Within RPA@r2SCAN, Bi₂CN₂O₂ (P-3m1, No. 164) (remark: doubtful: it includes the strain energy of another functional's geometry) is found to have a formation energy of -0.44 eV per atom. In₆GaP₂Sb₅ (R3m, No. 160) was studied in MACE-MPA-0 (machine-learned potential), where its formation energy equals -0.10 eV per atom. Within GGA-PBEsol, SrNiAgSi (R3m, No. 160) is found to have a formation energy of -0.31 eV per atom. Within WC, Ba₃ScO (Pm-3m, No. 221) is found to have a formation energy of -0.88 eV per atom. TaWMo2Si2Ge6 (Imm2) was studied in r²SCAN, where its formation energy equals -0.11 eV per atom. K₄ThO₄ (C2/m, No. 12) was studied in LDA (remark: doubtful: it includes the strain energy of another functional's geometry), where its formation energy equals -2.36 eV per atom. Cu₂In₃Au₂ (C2/m, No. 12) was studied in r²SCAN, where its formation energy equals -0.06 eV per atom. BaSrO₂ (P4/mmm, No. 123) was studied in GGA-PBEsol, where its formation energy equals -2.66 eV per atom. Ca2Pd2Sn3Ge (Cm) was studied in PET-OMat-S (machine-learned potential), where its formation energy equals -0.65 eV per atom. TaNb₃N₄ (P2₁/m, No. 11) was studied in r²SCAN, where its formation energy equals -1.17 eV per atom. Within LDA, NbCo₂Pt (Fm-3m, No. 225) (remark: doubtful) is found to have a formation energy of -0.21 eV per atom. Within GGA-PBEsol, NaAlW2O8 (P-3m1) is found to have a formation energy of -2.35 eV per atom. Within MACE-MPA-0 (machine-learned potential), MgCdZn₅O₇ (R3m, No. 160) is found to have a formation energy of -1.66 eV per atom. Within vdW-DF-C09, RuSn₂ (Fm-3m, No. 225) is found to have a formation energy of 0.00 eV per atom. TiWCo5IrAl4 (Pmmm) was studied in r²SCAN (remark: doubtful: it includes the strain energy of another functional's geometry), where its formation energy equals -0.43 eV per atom. CaMgW4O10 (Amm2) was studied in HSE, where its formation energy equals -1.85 eV per atom. C12H16Cl2CuN4O2 (P-1) was studied in MACE-MPA-0 (machine-learned potential) (remark: doubtful: it includes the strain energy of another functional's geometry), where its formation energy equals -0.27 eV per atom. In₂Fe₂STe₃ (P3m1, No. 156) was studied in vdW-DF-cx (remark: doubtful: it includes the strain energy of another functional's geometry), where its formation energy equals 0.09 eV per atom. Within SevenNet-l3i5 (machine-learned potential), Cd₃Cu₂O₅ (Immm, No. 71) is found to have a formation energy of -0.75 eV per atom. V₃Rh₂ (C2/c, No. 15) was studied in optPBE-vdW (remark: doubtful: it includes the strain energy of another functional's geometry), where its formation energy equals -0.23 eV per atom. Within MACE-MPA-0 (machine-learned potential), Cd2Zn5Se7 (R3m) is found to have a formation energy of -0.68 eV per atom. K2TlBr3 (Immm) was studied in vdW-DF2, where its formation energy equals -1.90 eV per atom. Within GGA-PBEsol, Zn2In2GaGe (P1) is found to have a formation energy of 0.06 eV per atom. TeAsI (P3m1, No. 156) was studied in RPA@r2SCAN, where its formation energy equals -0.18 eV per atom. MnRh₂Al₄ (R-3m, No. 166) was studied in LDA (remark: doubtful: it includes the strain energy of another functional's geometry), where its formation energy equals -0.68 eV per atom. Within r²SCAN, TiCoC₂ (P4/nmm, No. 129) is found to have a formation energy of -0.26 eV per atom. Cd₄SSe₂Te (R3m, No. 160) was studied in PET-MAD-S 1.6 (machine-learned potential), where its formation energy equals -0.71 eV per atom. CrRuFeAl (F-43m, No. 216) was studied in RPA@PBEsol (remark: doubtful: it includes the strain energy of another functional's geometry), where its formation energy equals -0.22 eV per atom. Within LDA, GaVSe₄ (Pnc2, No. 30) (remark: doubtful: it includes the strain energy of another functional's geometry) is found to have a formation energy of -0.44 eV per atom. PtV₂Te₆ (C2/m, No. 12) was studied in PET-MAD-S 1.6 (machine-learned potential) (remark: doubtful: it includes the strain energy of another functional's geometry), where its formation energy equals -0.40 eV per atom. Al₂Te₅ (C2/m, No. 12) was studied in BLYP (remark: doubtful: it includes the strain energy of another functional's geometry), where its formation energy equals -0.11 eV per atom. SrCd₅Bi₄ (P-3m1, No. 164) was studied in HSE (remark: doubtful: it includes the strain energy of another functional's geometry), where its formation energy equals -0.21 eV per atom.